Simulation summary

Calculations on C$_{4}$Hf$_{3}$Sn (Pm) (with the lattice vectors of Ge$_{3}$SnC$_{4}$) with HSE06 yield an electronic density of states near the Fermi level (within about 0.2 eV) of 0.302 states/eV per atom. Calculations on MgMn$_{2}$NbO$_{6}$ (P1) with HSE12 yield a m$_{h}$* (harmonic average over directions) of 2.352 m_0, a shear modulus (VRH average) of 67.73 GPa, a Hill-averaged Young's modulus of 177.9 GPa, a max. atomic spin moment m$_{s}$ of 4.371 μ_B, an isotropic Poisson ratio (VRH) of 0.313 and a v$_{L}$ (polycrystal) of 7.116 km/s. With optB88-vdW, we obtain for wurtzite ZnSe (P63mc) (-2.25% uniaxial strain along [1-100], other dimensions held) an electron band mass of 0.09 m_0. In the lab, unstrained ZnSe (zincblende) shows an electron mass of 0.17 m_e (density-of-states). With PBEsol, we obtain for Al$_{4}$Co$_{10}$NiPt (Imm2) ([100] axis strained by -4.5%, remaining dimensions unchanged) a net spin moment of 0.78 μB/atom. With r2SCAN, we obtain for Al$_{4}$As$_{10}$Ga$_{2}$InSc$_{3}$ (C2) a formation energy per atom of -0.68 eV per atom. With HSE06, we obtain for AlBeIrZr (F$\bar{4}$3m) a computed lowest direct band-gap energy E$_{dir}$ of 1.664 eV and a m$_{h}$* (harmonic average over directions) of 0.444 m_0. Calculations on Al$_{2}$Ga$_{4}$PSb$_{5}$ (P3m1) (+2.25% uniaxial strain parallel to [1$\bar{1}$00]) with r2SCAN (remark: doubtful: the gap is so narrow that the bands may be crossed or inverted) yield a computed bandgap energy of 0.02 eV. With LDA, we obtain for Br$_{2}$FHPb$_{2}$ (P$\bar{4}$m2) a m$_{h}$* (harmonic average over directions) of 0.572 m_0. With PBEsol, we obtain for Ca3Fe2O6 (R-3c) an average volume per atom of 11.1 Å³ per atom. Calculations on N$_{3}$W$_{2}$Zr$_{2}$ (C2/m) (-1.6% uniaxial strain parallel to [100]) with MVS yield an electronic density of states near the Fermi level (within about 0.2 eV) of 0.239 states/eV per atom. With PBEsol, we obtain for MgLu2B6 (P63/mmc) a bulk modulus of 174 GPa. With r2SCAN, we obtain for MnFe (Cmmm) (remark: doubtful: it relaxed to a cell whose proportions differ from the given one's by over 8%) an average volume per atom of 12.7 Å³ per atom. Calculations on SnZrMoS6 (P3m1) with HSE06 (remark: doubtful: it includes the strain energy of another functional's geometry) yield a formation energy per atom of -0.82 eV per atom. With PBEsol, we obtain for FeGe$_{2}$HfMn (I$\bar{4}$m2) (remark: without LO-TO splitting) a highest Γ-point phonon frequency of 315 cm⁻¹. Calculations on SbNO (I212121) (-3% uniaxial strain along [001]) with LDA yield an electron band mass of 0.41 m_0. With PBEsol, we obtain for Rb2CaMn2Te4 (C2/m) a net spin moment of 0.00 μB/atom. With PBEsol, we obtain for O$_{3}$PbV (P2$_{1}$/m) a ⟨d⟩ from the Pb site to its 7 NNs of 2.661 Å. With LDA, we obtain for Tl4MnSnF12 (R-3m) (at 4 GPa) a max. atomic spin moment m$_{s}$ of 2.795 μ_B. With HSE06, we obtain for VSi (P213) an electronic density of states near the Fermi level (within about 0.2 eV) of 0.305 states/eV per atom. With r²SCAN+D3(BJ), we obtain for SSeSn (P6$_{3}$mc) a lattice parameter a of 3.742 Å, a unit cell dimension c of 12.22 Å, a ρ of 5.149 g cm⁻³, a mean nearest-neighbor separation of 2.628 Å, a shortest S–neighbor distance in the first coordination shell of 2.600 Å and a first-shell S bond distance (max.) of 2.600 Å. Calculations on FeIO$_{6}$Rb (P312) (pressure: 5 GPa) with revPBE0 yield a max. atomic spin moment m$_{s}$ of 1.914 μ_B. With r2SCAN, we obtain for O$_{5}$Rb$_{4}$W (I4) (with the lattice vectors of Cs$_{4}$WO$_{5}$) an electron band mass of 0.61 m_0. Calculations on MoNiRu$_{2}$ (P4/mmm) (-0.8% uniaxial strain parallel to [100]) with r2SCAN yield an electronic density of states near the Fermi level (within about 0.2 eV) of 0.618 states/eV per atom, an avg. Fermi velocity v$_{F}$ of 4.884 10⁵ m/s, a strain energy of 0.877 meV/atom and a longitudinal stress in uniaxial tension (+) or compression (−) of -2.533 GPa. Calculations on CoCuNi$_{2}$Pt$_{4}$ (P4mm) with r2SCAN yield an electronic density of states near the Fermi level (within about 0.2 eV) of 0.827 states/eV per atom, a spin polarization P close to the Fermi level of -59.17 %, a shear modulus (VRH average) of 94.43 GPa, a Hill-averaged Young's modulus of 248.6 GPa, a C$_{11}$ of 386.5 GPa and a C$_{12}$ of 129.8 GPa.